{"compound": "amorphous InGaZnO4 with a low mass density of 4.75 g cm⁻³", "system": "In atom (with a share of the trapped electrons; neighbours O at 2.12, 2.14, 2.16 and 2.33 Å; nearest metal In at 2.90 Å; 3.68 Å from the defect) at an O vacancy holding one H (charge -1; as H on metal; the missing O was bonded to 3 In; nearest metals In at 2.0 Å, In at 2.2 Å, In at 2.3 Å, Ga at 3.2 Å and Zn at 3.6 Å)", "method": "r2SCAN meta-GGA", "remark": "such values missed their lab check, which had only other elements; a learned potential made the glass; it may ionize in a larger cell; metals trap two of the electrons, and in HSE06 such forms are almost never as stable as charge +1", "nuclear quadrupole interaction constant C_Q(¹¹⁵In) [MHz]": 119, "EFG tensor asymmetry": 0.58}
{"compound": "aqueous Si(OH)2F-OSi(OH)3 + HF reaction (Si–O cleavage, SiO2 cluster model)", "system": "explicit solvation by 3 further H2O, 1 mol dm⁻³ etchant, by an associative mechanism", "method": "LC-ωPBE-D3(BJ)/SMD//B3LYP-D4", "remark": "this method missed its lab check", "G_rel of the product complex (25 °C, reference: infinitely separated reactants) [kJ mol⁻¹]": 21.7}
{"compound": "reaction Rh(MeCp)(chd)(g) + 5/4 HCHO(g) → Rh(s) + 2 C6H6(g) + 5/4 CO(g) + 11/4 H2(g)", "system": "chd: 1,3-cyclohexadiene", "method": "r2SCAN+rVV10//rev-vdW-DF2", "remark": "this method missed its lab check, putting depositions too far uphill", "reaction energy (electronic) [eV]": 0.44, "free energy of reaction, ΔG_r, at 200 °C and a partial pressure of 1 bar for each gas [eV]": -2.39, "free energy of reaction, ΔG_r, at 300 °C and a partial pressure of 1 bar for each gas [eV]": -2.87, "free energy of reaction, ΔG_r, at 400 °C and a partial pressure of 1 bar for each gas [eV]": -3.35}
{"compound": "AlN (aluminum nitride)", "space_group": "P63mc, hexagonal", "system": "periodically ordered alloy containing 1 Ga_Al per 8 Al lattice sites, wurtzite phase, neutral Al7GaN8 cell with P3m1 symmetry, sheared on the (10-10) plane in the [-12-10] direction, all other stresses relaxed to zero", "method": "RPBE", "true stress in shear at 1.4% strain [GPa]": 1.67, "true stress in shear at 3.5% strain [GPa]": 4.13, "true stress in shear at 7% strain [GPa]": 8.02, "true stress in shear at 10.5% strain [GPa]": 11.5, "true stress in shear at 14% strain [GPa]": 14.4, "true stress in shear at 17.5% strain [GPa]": 16.5}
{"compound": "interstitial H near the interface of SiO2 on Si0.5Ge0.5(001) strained to Si", "system": "8.4 Å from interface 1 toward the Si0.5Ge0.5 bulk, bonded to 1 Ge and 1 Si when q = +1, to 1 Si when q = -1", "method": "HSE06 hybrid DFT", "remark": "one site in one model; a metastable level; this method missed its lab check", "Fermi level position above the Si0.5Ge0.5 VBM where the stable charge state changes between +1 and 0 [eV]": 0.52, "depth of the (+1/0) level below the Si0.5Ge0.5 conduction band minimum [eV]": 0.22, "E(+1/0) − E_V, with E_V of amorphous SiO2 [eV]": 4.49, "CTL (+1/0) depth below the a-SiO2 CBM [eV]": 2.99}
{"compound": "isolated system of one neutral yttrium atom and one neutral thallium atom", "system": "minimum-energy electronic state among those found", "method": "scalar-relativistic r2SCAN", "highest occupied orbital eigenvalue ε_H at 0.8 Å [eV]": -4.07, "highest occupied orbital eigenvalue ε_H at 0.9 Å [eV]": -3.97, "highest occupied orbital eigenvalue ε_H at 1 Å [eV]": -3.93, "highest occupied orbital eigenvalue ε_H at 1.1 Å [eV]": -3.86, "highest occupied orbital eigenvalue ε_H at 1.2 Å [eV]": -3.55, "highest occupied orbital eigenvalue ε_H at 1.3 Å [eV]": -3.56}
{"compound": "α-quartz silica", "space_group": "P3221, trigonal", "system": "Te atom occupying an O lattice site (Te_O), net spin moment: 1 μB for charge +3, 2 μB for charge +2", "method": "r2SCAN meta-GGA", "remark": "it has rearranged away from the named sites; an unsure charge correction; one charge would lose its carrier to a band", "ΔQ (+3/+2) [amu^½ Å]": 7.89, "max. atomic displacement, +3/+2 [Å]": 0.57}
{"compound": "gaseous As(NiPr2)3", "method": "PBE0-D3(BJ)", "electric dipole moment [D]": 0.56, "HOMO level [eV]": -5.22, "calculated HOMO-LUMO separation [eV]": 5.00, "zero-point vibrational energy (ZPVE) [kJ mol⁻¹]": 1539.9, "S°(298 K) [J/(mol K)]": 756, "harmonic frequency of the strongest IR band [cm⁻¹]": 3123}
{"compound": "slab model of the cubic HfO2 (111) surface (Fm-3m, free-standing, 4 cation layers)", "system": "adsorbates: none, symmetry: constrained", "method": "HSE06 on r2SCAN+rVV10 geometries", "remark": "not checked against measurements; keeps its phase only while its symmetry is held", "surface energy (mean of both faces) [J m-2]": 0.98, "total energy relative to the bulk m-phase (P21/c) [meV per cation]": 573.3, "absolute vacuum-level difference between the two surfaces [eV]": 0.00}
{"compound": "clean molybdenum (110) surface", "system": "reaction HfCp(NMe2)3 → Hf(C5H5)(NMe2)2* + NMe2* (HfCp(NMe2)3 = (cyclopentadienyl)tris(dimethylamido)hafnium), 1.12 nm² supercell, gas pressure 10 Pa", "method": "transition-state theory on rev-vdW-DF2//r2SCAN+rVV10", "remark": "this method missed its lab check on sticking probabilities; crowded by its periodic images; with estimated vibrations", "log10 of the net rate per site in s⁻¹ at 150 °C, ignoring competing reactions": 4.1, "log10 of the net rate per site in s⁻¹ at 250 °C, ignoring competing reactions": 4.0, "log10 of the net rate per site in s⁻¹ at 350 °C, ignoring competing reactions": 3.7, "log10 of the net rate per site in s⁻¹ at 450 °C, ignoring competing reactions": 3.3}
{"compound": "monoclinic zirconia", "space_group": "P21/c, monoclinic", "system": "H interstitial (H_i), net spin moment: 0 μB for charge +1, 1 μB for charge 0", "method": "HISS", "remark": "one charge is never the lowest (negative U); from an extrapolated curve; such barriers missed their lab check, and real ones can be far lower", "classical activation energy for electron capture at charge +1, from the CC diagram [eV]": 0.07, "Marcus electron-capture barrier, q = +1 [eV]": 0.08}
{"compound": "gas-phase reaction Mo(NMe2)4 → Mo(NMe2)3 + NMe2", "method": "a collision-limit estimate on r2SCAN-D4//PBE0-D3(BJ)", "remark": "not checked against measurements", "log10 k_∞ (s⁻¹), upper bound, 200 °C": -8.4, "log10 k_∞ (s⁻¹), upper bound, 300 °C": -3.3, "log10 k_∞ (s⁻¹), upper bound, 400 °C": 0.2}
{"compound": "Al–amidinate bond cleavage in Al(CH3CH(CH2)CH3)(Me-amd)* yielding Al(CH3CH(CH2)CH3)* + Me-amd* on IrAl(110) with Al/Ir termination", "system": "Me-amd: N,N'-dimethylacetamidinate", "method": "harmonic transition-state theory on RPBE//rev-vdW-DF2", "log10 of the rate constant of the forward reaction in s⁻¹ at 200 °C": 4.7, "log10 of the rate constant of the forward reaction in s⁻¹ at 300 °C": 6.0, "log10 of the rate constant of the forward reaction in s⁻¹ at 400 °C": 7.0, "log10 k_b (s⁻¹ per site, unit coverages) at 300 °C": 5.7}
{"compound": "amorphous AlF3", "system": "reaction Al(PMe3)2* + 3 F* → Al vacancy + AlF3(PMe3)2(g) at a top Al atom (originally bonded to 5 F), 1.39 nm² cell", "method": "ωB97M-V//r2SCAN+rVV10", "remark": "not checked against measurements; a state may be metastable; one site of one small amorphous model", "desorption energy (E_des) of the etch product [eV]": 4.24}
{"compound": "Se-site Au in free-standing 2H-WSe2 single layer", "method": "HSE06 hybrid DFT", "remark": "not checked against measurements", "formation energy when neutral (from fcc Au and solid Se) [eV]": 3.44}
{"compound": "C dangling bond (backed by three C, a C on a Si site of the top layer) with P in place of the C near the interface of SiO2 on the polar faces of 4H-SiC (model 4)", "system": "1.1 Å deep in 4H-SiC, interface 1, Si-face (0001) 4H-SiC/SiO2", "method": "HSE06 hybrid DFT", "remark": "one site in one model", "total spin magnetisation in charge state +2 [μ_B]": 0.00, "minimum bond length at the P atom (P–C bond), charge state +2 [Å]": 1.726, "IAO charge on the phosphorus atom (q = +2) [e]": 1.36}